| Formula | Space group | System | Theory | Calculated band gap [eV] |
|---|---|---|---|---|
| SrCaO2 | R-3m | at 6 GPa | DFT-PBE | 3.37 |